First-principles data

electron-attachment-induced NH2 loss from gas-phase BCl(NH2)2 giving BCl(NH2)⁻
functional: ωB97M-V//ωB97X-D3(BJ)
remark: not checked against measurements
thermochemical threshold energy at 0 K: 4.83 eV